Calculated properties

Crystal, Space group, Case, Functional, Result
SrGeP2, "C2/c, monoclinic", -, r2SCAN with spin–orbit coupling, valence spin splitting 0.00 meV; valence spin splitting coefficient α 0.00 eV Å; conduction spin splitting 0.00 meV; conduction spin splitting coefficient α 0.00 eV Å
VOF3 (vanadium trifluoride oxide), "P212121, orthorhombic", -, r2SCAN+rVV10 shifted to the HSE06 gap, refractive index at 589 nm (along a) 1.93; refractive index at 589 nm (along b) 1.96; refractive index at 589 nm (along c) 2.01
ordered Mg0.5Zn0.5Zr2, "P4/mmm, tetragonal", -, r²SCAN, resistivity times mean free path along worst axis 23.8 ×10⁻¹⁶ Ω m²
BaCa(HPO4)2, P21/c, -, r2SCAN shifted to the HSE06 gap, refractive index at 589 nm (nearly perpendicular to the bc plane) 1.64; refractive index at 589 nm (at 3° from c) 1.66; refractive index at 589 nm (along b) 1.66
Ti4PdC2, Cmcm, -, r²SCAN, reflectance (450 nm) 45 %; reflectance (550 nm) 44 %; reflectance (633 nm) 47 %; reflectance (650 nm) 48 %
BaSrBiInO6, "P42/nnm, tetragonal", -, r²SCAN, gap slope with pressure 49.5 meV/GPa; computed gap slope with log volume -6.55 eV; computed least direct gap slope with log volume -6.55 eV; hydrostatic bulk modulus 132 GPa
Tb2Se3, Pnma, -, r²SCAN, "electrons per atom (filled shells, Tb 5d) 1.9; electrons per atom (filled shells, Se 4p) 4.7; band centre from the valence band top (filled shells, Se 4p) -2.41 eV"
Rb2KNaBr4, "P2/m, monoclinic", -, r2SCAN+rVV10, nearest neighbours (Na–Br) 3.09 Å; nearest neighbours (K–Br) 3.22 Å; nearest neighbours (Rb–Br) 3.33 Å
NaRa4Sb3O12, "Im-3m, cubic", -, r²SCAN, energy above hull 0.0 meV/atom; cohesive energy 4.72 eV/atom; density 8.25 g/cm³; formation energy with spin-orbit coupling -2.280 eV/atom
PbCrTeO6, "C2, monoclinic", -, r²SCAN, mean electron mass 7.90 m_e
BaAg2SiTe2Se2, "Fmm2, orthorhombic", -, r2SCAN+rVV10, volume 29 Å³/atom
Rb5Te2Cl2, "Cmce, orthorhombic", -, r2SCAN+rVV10, energy of formation -1.6 eV/atom
Mo4N3, Imm2, -, r²SCAN, unscreened plasma energy of free electrons 4.24 eV; least unscreened plasma energy over polarisations 3.10 eV; lowest plasmon 13.41 eV; sunlight absorbed by an opaque piece 41 %; daylight through a 10 nm film 18 %; width of hyperbolic range 0.00 eV
TiRhCu, "I4mm, tetragonal", -, r²SCAN, nearest neighbours (Ti–Rh) 2.59 Å; nearest neighbours (Ti–Cu) 2.63 Å
Ca2CuIrO6, "C2/m, monoclinic", -, HSE06, computed least direct gap 1.45 eV
Bi2MnF8, "C2/m, monoclinic", -, r2SCAN+U, electron density of states mass 0.87 m_e; effective density of conduction states at 300 K 2e+19 per cm³; distance to the next conduction band of its spin 0.93 eV; hole mass 9.2 m_e; hole density of states mass 9.9 m_e; effective density of valence states at 300 K 7.9e+20 per cm³
Mg12ZnIn3, "P4/mmm, tetragonal", -, r²SCAN, wavelength (dip in reflectance) 520 nm; reflectance (dip in reflectance) 81 %
Na3SbS3 (trisodium thioantimonite), "P213, cubic", 121Sb Mössbauer spectrum, r²SCAN, isomer shift against InSb (Sb) -3.31 mm/s; quadrupole coupling (Sb) 10.80 mm/s; field gradient Vzz (Sb) -24.6 ×10²¹ V/m²; field gradient's asymmetry (Sb) 0.00
ZrTi2V, "P4/mmm, tetragonal", -, r²SCAN, elastic constant (C11) 165 GPa; elastic constant (C12) 82.2 GPa; elastic constant (C13) 79.6 GPa; elastic constant (C33) 147 GPa; elastic constant (C44) 61.1 GPa; elastic constant (C66) 48.0 GPa
K2PaMoO6, "I4/mmm, tetragonal", -, r²SCAN, electron mass (in the ab plane) 1.6 m_e; electron mass (along c) 0.98 m_e
Sb8S3, R-3m, -, HSE06, computed band gap 0.0 eV
Sr6Bi2AsN, "P21/c, monoclinic", -, r2SCAN+rVV10, computed least direct gap 0.91 eV; computed band gap with spin-orbit coupling 0.70 eV
C32H26N2O4, "P-1, triclinic", -, r2SCAN+rVV10, distance to the next valence band 1.04 eV
CuZnF4, "C2/c, monoclinic", -, r²SCAN, energy above hull 34 meV/atom; cohesive energy 3.66 eV/atom; density 4.99 g/cm³